Calculated properties

With r2SCAN+rVV10, we obtain for a bilayer of α-In2Se3 (fourfold side up) on α-In2Se3 (fourfold side down) midway between AbBcA BaCcB and AbBcA CbAaC stacking (under 0.5 GPa of vertical compressive stress, atomic planes lettered upward, capitals mark anions) (remark: not checked against measurements; a layer's own planes slip at some shifts, so it may keep its form only by symmetry) an energy (enthalpy) relative to AbBcA BaCcB stacking of 27.97 meV per unit cell and a van der Waals gap (distance between facing atomic planes) of 3.105 Å.